Simulation summary

When CuCo₂Al₃ [No. 123] is calculated with MS-B86bl, the density of electronic states g(E) within roughly 0.2 eV on either side of the Fermi level is 0.371 states/eV per atom. We ran PBEsol on Sc₄CSe₃ [No. 65] and found that its bulk modulus B is 102 GPa. We ran HSE06 on Sc₂N [No. 186] (under biaxial strain of +1.2% in the (112̄0) plane) and found that its density of electronic states g(E) within roughly 0.2 eV on either side of the Fermi level is 0.536 states/eV per atom, its E(ε) − E(0) is 3.351 meV atom⁻¹ and its mean in-plane stress σ∥ (positive = tensile) is 2.702 GPa. We ran LDA on Pb₄CdSTe₄ [No. 166] (under biaxial strain of +0.8% in the (0001) plane) and found that its computed direct band gap is 0.549 eV.